Simulation summary

| Formula | Symmetry | System | Functional | Computed smallest direct gap [eV] |
|---|---|---|---|---|
| Hf2N2O | P21/m | (010) surface, 6.8 Å film | HISS | 3.571 |